Simulation summary

According to ωB97X-D3(BJ), the homogeneous gas-phase protolytic reaction between GaH₂F and H₂ producing GaH₃ and HF has a reaction entropy ΔSr (298 K, 1 bar) of 8.3 J/(mol K) and a zero-point energy correction to the reaction enthalpy of 7.7 kJ/mol.

At the ωB97X-D3(BJ) level, the gas-phase protolysis Ta(NH2)3I2 + NH3 → Ta(NH2)4I + HI shows a reaction entropy ΔSr (298 K, 1 bar) of 0.0 J/(mol K) and a zero-point energy correction to the reaction enthalpy of -8.7 kJ/mol.